LaTiNbO6 (space group P-31c, trigonal) was studied in MS2, where its harmonic mean of the directional hole effective masses equals 0.938 mₑ.
Sc4Au3Cu (space group P4/mmm) (+0.75% biaxial strain in the (001) plane) was studied in DFT-PBEsol, where its volume per atom equals 18 Å^3/atom.